Task: estimate the SevenNet-l3i5 (machine-learned potential) result for Ba2ScGaO4F2 (I4/mmm).
Answer: formation energy from the elements -2.97 eV per atom

Q: What does PET-OMAD-S (machine-learned potential) give for Si substituting for Al (site 7 of 7) in WAl4 (P1) (1 in 24)?
A: The substitutional energy is -0.13 eV.

Q: What does PBEsol give for the tungsten titanium molybdenum oxide W₂TiMoO₈ (Cm)?
A: The density of states within about 0.4 eV of the Fermi energy is 0.282 states/eV per atom.

Q: What does HSE06@PBE give for InAlPAs (Pmm2)?
A: The theoretical maximum bandgap in the neighbourhood of the Fermi energy is 1.558 eV and the theoretical HOMO-LUMO energy gap ΔE$_{HL}$ is 1.558 eV.